First-principles data

[optB88-vdW//rev-vdW-DF2] AlH3(N(CH3)3) adsorbed on Al/Cu-terminated η2-CuAl(001) (axes b < c < a) (remark: the same calculation in rev-vdW-DF2 missed its lab check): adsorption energy E_ads (negative = bound) = -2.17 eV, ΔE_f [Al(s), CH4(g), NH3(g), H2(g) reference] = 0.21 eV
[HSE] α-Al2O3 in R-3c, Bi on Al's site, charge +1, spin 1/2, about C3 symmetry, nucleus: Al with 6 O at 1.84 to 1.98 Å, 3.23 Å from the atom with the most spin, mean of 3 alike (remark: the isotropic part lacks core polarization): smallest-magnitude principal component of A(²⁷Al) = -4.07 MHz, aluminum-27 A-tensor principal value ranked second by magnitude = -5.03 MHz, largest-magnitude principal value of the ²⁷Al hyperfine tensor = -5.66 MHz
[r²SCAN] scandium and hydrogen co-doped monoclinic HfO2 (P21/c) with cation-site and anion-site dopant fractions of 6.25% and 3.12% respectively, stress-free, one quasi-random Hf30Sc2O62H2 cell (remark: not checked against measurements): relative energy with respect to the ferroelectric Pca2_1 phase = -66.4 meV per formula unit
[RPBE] interfacial Sn at coincident Cu(001)/TiN(001), one solute atom per 0.83 nm², matched at 13:9 surface cells, rotated by 33.7°, TiN strained by 1.5% and 1.5% (remark: not checked against measurements; an idealized interface, with no sites tried inside the TiN): solute binding energy at the most stable site relative to a substitutional site in bulk Cu, negative if bound = -0.72 eV
[RPBE//rev-vdW-DF2] the reaction Ru(PhEt)(chd)* → Ru(cyclo[C(CH2CH2)CHCHCHCHCH])(chd)* + H* on Ru(10-15) precovered with 5.9 O per nm², 1.69 nm² cell, PhEt: ethylbenzene, chd: 1,3-cyclohexadiene (remark: a bond is so stretched that an adsorbate may be little more than its pieces; the layer rearranges into a higher form than its reference, and a lower one may exist; the search may have missed a lower arrangement of the layer; the reactant is unbound in this method, so this means little): activation energy from the adsorbed reactant = 0.77 eV
[r2SCAN+rVV10] SnO2 glass, one Kr atom, at one cell's bottleneck, in a ring of 5 Sn and 5 O atoms, centred 1.62 Å from the nearest atom of the undisturbed glass, closest contact Kr to O 2.47 Å (remark: a learned potential made the glass; bonds of the glass change): hopping distance for the barrier crossing = 5.7 angstrom, greatest start-to-end displacement of an atom of the glass matrix in the activated hop = 0.8 angstrom, E_TS − E(shallower site) for that single hop at coarser settings = 0.61 eV, single-hop migration barrier from the deeper site (coarser settings) = 3.35 eV
[HSE] HfZrO4 in Pc, W on Hf's site next to Y on Hf's site, an ordered alloy, in its lowest form at each charge (remark: not checked against measurements): (+/0) level relative to the valence band maximum = 3.27 eV, pressure coefficient of ε(+1/0) − E_V = -1 meV/GPa, d[E_C − ε(+1/0)]/dP = 12 meV/GPa
[r²SCAN] indium gallium oxide (amorphous, 1 In per 5 Ga), Ga atom (bonded to 4 O; 2.65 Å from the defect) at interstitial H (charge -1; as a hydroxyl; nearest metals Ga at 2.3 Å, Ga at 2.5 Å, Ga at 2.6 Å, Ga at 2.7 Å and Ga at 2.9 Å) (remark: such values missed their lab check; a learned potential made the glass; metals trap two of the electrons, and in HSE06 such forms are almost never as stable as charge +1; includes a lasting rearrangement of the glass): ⁷¹Ga C_Q = 16.9 MHz, η_Q = 0.61
[r2SCAN ΔSCF on r2SCAN+rVV10 geometries] α-cristobalite SiO2(101) with 4.9 single silanols per nm², surface O atom (bonded to H and Si, and to Hf of the adsorbate; level with the adsorbate-free surface's top heavy atom) beside the adsorbed product of the step O-Hf(NEtMe)3* + AcOH → O-Hf(NEtMe)2(OAc)* + HNEtMe (earlier: Hf(NEtMe)4 binds at O-H and loses NEtMe as HNEtMe), coverage 0.61 per nm² (remark: its lab check passed, but had no case like this; the product may have lower forms): E_B(O 1s) (adsorbate-free surface E_vac = 0, calibrated to one experimental line) = 538.84 eV, O 1s core-level shift with respect to the substrate line = 0.87 eV, O 1s BE shift from the substrate line (initial-state part only) = 0.73 eV, final-state term of ΔE_B(O 1s) relative to the substrate peak = 0.14 eV
[HSE] HfO2:(La,V) in the polar Pca2₁ phase, on 6.25% and 6.25% of cation sites respectively, stress-free, one quasi-random Hf28La2V2O64 cell, single domain, axis 1 the long one and 3 along the polarization as counted from fluorite (remark: not checked against measurements): piezoelectric tensor element e31 = -1.67 C m⁻², piezoelectric tensor element e32 = -1.24 C m⁻², piezoelectric tensor element e15 = 0.41 C m⁻², piezoelectric tensor element e24 = 0.80 C m⁻²
[r2SCAN+rVV10 on r2SCAN geometries] an extra Ir atom in amorphous ZrO2, Fermi level at mid-gap (remark: not checked against measurements; a learned potential made the glass): most stable charge state = 1 e
[r2SCAN+rVV10] ZnO:Al with compensating cation vacancies, layered hexagonal with the layers fixed flat, cation-site fractions 12.5% Al and 6.25% vacant, stress-free, one quasi-random Zn39Al6O48 cell: mean Zn charge state from Bader partitioning, positive for electron loss = 1.31 e, mean Al charge state from Bader partitioning, positive for electron loss = 2.58 e, mean O charge state from Bader partitioning, positive for electron loss = -1.39 e
[RPBE//rev-vdW-DF2] CH2CCH(CH2)O + O → CH2CH(O)CCH + OH reaction with all species adsorbed on Rh(100) (remark: not checked against measurements): ΔE of reaction with adsorbates at infinite separation = -0.47 eV
[HSE06 on r2SCAN+rVV10 geometries] ZrO2:(Mg,Nb) in the polar Pca2₁ phase, on 3.12% and 6.25% of cation sites respectively, stress-free, one quasi-random Zr29Nb2MgO64 cell, uniform polarization reversal with oxygen crossing the cation planes, through Pbcm (remark: not checked against measurements): switching barrier E_b = 156.1 meV per formula unit
[r2SCAN ΔSCF on r2SCAN+rVV10 geometries] Si0.5Ge0.5(100)-(2×1) slab whose dimer atoms each carry one Cl, Si atom (in H2ISi; bonded to 2 H and I, and to Cl of the surface) of reacted SiH2I2 (split into ClH2ISi (with Cl from the slab, with no bond to the surface) and I (on Ge)), coverage 0.82 per nm² (remark: not checked against measurements; one random arrangement of the alloy; other products may be lower): Si 2p3/2 XPS chemical shift vs. Si bonded to 2 H and 2 I in SiH2I2 vapor = -0.74 eV, initial-state term of the Si 2p3/2 BE shift against Si with bonds to 2 H and 2 I in SiH2I2 vapour = 0.09 eV, final-state term of ΔE_B(Si 2p3/2) relative to Si coordinated to 2 H and 2 I in gaseous SiH2I2 = -0.83 eV
[r²SCAN] gallium zinc oxide (amorphous, 1 Ga per 1 Zn), O atom (bonded to 1 Ga and 2 Zn; 3.03 Å from the defect) at interstitial H (charge -1; as H on metal; nearest metals Zn at 1.6 Å, Zn at 1.8 Å, Ga at 3.1 Å, Ga at 3.2 Å and Zn at 3.3 Å) (remark: such values missed their lab check; a learned potential made the glass; usually not the lowest form at this charge): NQCC C_Q for ¹⁷O = 5.39 MHz, η_Q = 0.31